First-principles data

formula & space group & case & functional & remark & result \\
\hline
orthorhombic Ba$_{3}$Al$_{2}$Ge$_{2}$ & Immm & r2SCAN structure, axes a < b < c & LAK & - & specific Sharvin conductance, (111) plane 0.210 ×10¹⁵ S/m² \\
Sn–O bond cleavage in Sn(OH)$_{3}$-OSn(OH)$_{3}$ (a cluster model of SnO$_{2}$) by HF together with H$_{3}$O⁺ in aqueous solution & - & 3 further explicit waters, etchant at 1 mol/L, its parts already together, a path on which the metal first binds the new group & ωB97M-V/SMD//B3LYP-D4 & this method missed its lab check; includes the metal's uptake of water; the metal may hold too few waters; forms with a further bridge, which can be much lower, were left out & Gibbs free energy of the reactant complex relative to the separated reactants at 25 °C -97.1 kJ/mol; first transition-state free energy referenced to the reactants at infinite separation (tin–fluorine bond formation, 25 °C) -75.3 kJ/mol; ΔG(INT) relative to isolated reactants (bond unbroken, new metal-bound group other than H₂O, T = 25 °C) -147.0 kJ/mol; G(TS2) − G(separated reactants) for the Sn–O bond-breaking step at 25 °C -100.2 kJ/mol; Gibbs free energy of the product complex relative to the separated reactants at 25 °C -111.4 kJ/mol \\
surface reaction SiCl$_{2}$CH$_{3}$_ads → CH$_{3}$_ads + SiCl$_{2}$_ads over Co(0001) & - & - & rev-vdW-DF2 & this method missed its lab check & reaction barrier measured from the adsorbed reactant 0.80 eV \\
monoclinic HfO$_{2}$ & - & Ta atom occupying a Hf lattice site (TaHf), charge +1, no free-carrier scattering, 1e20 defects/cm³, averaged over directions & PBEsol (partly with r²SCAN force constants) + T-matrix and Boltzmann transport & the same calculation in r2SCAN missed its lab check on dopants that give free carriers; the defect's scattering is probably a little low; the change in the bonds probably reaches beyond the atoms calculated; the host's anharmonic force constants fit less well than usual & reduction in lattice thermal conductivity at 300 K 2.0 %; Δ(1/κ) at 300 K 1.5 m K/kW \\
amorphous SiO$_{2}$ surface at a coverage of 4.1 OH per nm² & - & Hf atom (bonded to 4 Cl, and to 2 O of the surface) of intact adsorbed HfCl4, coverage 0.69 per nm² & r²SCAN+rVV10 & one small patch, and a learned potential made the glass; the surface is metastable, as it has a lower form & distance from Hf to its nearest bonded Cl neighbour 2.31 Å; largest bond length d(Hf–Cl) 2.44 Å; shortest Hf–O bond length to the surface 2.32 Å; longest Hf–O bond length to the surface 2.34 Å; perpendicular height above the outermost heavy atom of the adsorbate-free substrate 0.7 Å \\
the Σ21 (541)[-111] symmetric tilt grain boundary in bcc Mo & - & - & r2SCAN & this method missed its lab check & grain boundary energy (γ$_{gb}$) 1.944 J/m^2; V$_{exc}$ per unit area 0.18 Å \\
the reaction SiF3* → SiF2* + F* on Si/Ti-terminated C54-TiSi2(131) (axes a < b < c) & - & - & optB88-vdW//rev-vdW-DF2 & not checked against measurements & energy of reaction with all species adsorbed separately -0.46 eV \\
C(CCH)CHCH(O)CHCH ring adsorbed on Ru(10$\bar{1}$1) & - & - & rev-vdW-DF2 & this method missed its lab check & formation energy (gas-phase references: CH$_{4}$, H$_{2}$O, H$_{2}$) 5.89 eV \\
amorphous MoO$_{3}$ with 4.1 × 10¹⁴ OH/cm² (model of Mo native oxide) & - & reaction O-[C3H9Si]* + MoO2Cl2 → O-MoOCl2(O[C3H9Si])* at a full inhibitor layer of (dimethylamino)trimethylsilane (bound by SiMe3(NMe2) + H* → SiC3H9* + C2H7N; 2.7 per nm²), 1.46 nm² cell, gas at 10 Pa & transition-state theory on r²SCAN+rVV10 & not checked against measurements; from a constrained structure, not a true saddle; one patch of a glass that a learned potential made; with estimated vibrations & base-10 logarithm of the Arrhenius A factor for reaction from the adsorbed precursor state in s⁻¹ at 400 °C 13.2; log k (base 10, k in s⁻¹) for the surface reaction from the adsorbed state at 400 °C 5.9 \\
low-density a-InGaZnO$_{4}$ (ρ = 4.75 g/cm³) & - & O atom (bonded to 1 In, 1 Ga and 2 Zn; 3.99 Å from the defect) at interstitial H (charge +1; as a hydroxyl; nearest metals Ga at 2.4 Å, In at 2.6 Å, Zn at 2.8 Å, Ga at 3.2 Å and Zn at 3.3 Å) & HSE06 on r²SCAN geometries & such values missed their lab check; a learned potential made the glass & NQCC C_Q for ¹⁷O 2.04 MHz \\
β-Ga$_{2}$O$_{3}$ & C2/m & N atom occupying an O lattice site (NO), charge -1, at a 4-fold site of O, Cs symmetry & r2SCAN & - & defect bond length d_N-Ga (shortest) 1.850 Å; net μ$_{spin}$ 0 μB \\
amorphous gallium zinc oxide with an atomic Ga:Zn ratio of 1:2 & - & O atom (bonded to 1 Ga and 2 Zn at 1.83 to 2.02 Å), defect-free, quenched sample 1 & LAK on r²SCAN geometries & such values missed their lab check; a learned potential made the glass & NQCC C_Q for ¹⁷O 4.52 MHz \\
scandium-doped anatase TiO$_{2}$ (12 f.u. cell, 3 Ti → Sc, 1 additional Sc inserted interstitially) & - & lowest arrangement found, stress-free, space group P1 & r²SCAN+rVV10 & not checked against measurements & shortest unit-cell edge 3.860 Å; middle lattice parameter 3.954 Å; longest lattice parameter 9.563 Å; volume per f.u. 36.49 Å^3; largest deviation of an atom from its ideal position 0.49 Å \\
an isolated pair of neutral Li and Re atoms & - & lowest electronic state found, relative to the separate atoms & scalar-relativistic Hartree-Fock & not checked against measurements; lacks spin-orbit coupling, which matters here & interaction energy at a separation of 0.7 Å 126.7 eV; interaction energy at a separation of 0.8 Å 78.77 eV; interaction energy at a separation of 0.9 Å 49.90 eV; interaction energy at a separation of 1 Å 32.26 eV; interaction energy at a separation of 1.1 Å 21.56 eV; interaction energy at a separation of 1.2 Å 15.12 eV \\
Si(100)-(2×1), with one Cl on each dimer atom & - & etch step (*Si)SiCl3 → *SiCl + SiCl2(g) (SiCl2 leaving; once the site has reacted with 2 Cl2), 1.18 nm² cell & rev-vdW-DF2//r²SCAN+rVV10 & not checked against measurements; includes the strain of a crowded layer & reaction energy to the adsorbed products, before desorption 0.42 eV \\
Si0.5Ge0.5(100)-(2×1), with one H on each dimer atom & - & reaction Si-H* + SiH2Cl2 → Si-SiH2Cl* + HCl (ligand exchange on a hydrogen-ended surface), 1.22 nm² cell & ωB97M-V//r²SCAN+rVV10 & not checked against measurements; one random arrangement of the alloy & activation energy with respect to the adsorbed reactant 2.10 eV; TS energy vs. separated reactants 1.74 eV; reverse activation energy from the adsorbed products 1.32 eV; effective energy barrier including the desorption step (largest climb from any state to any later state) 2.10 eV \\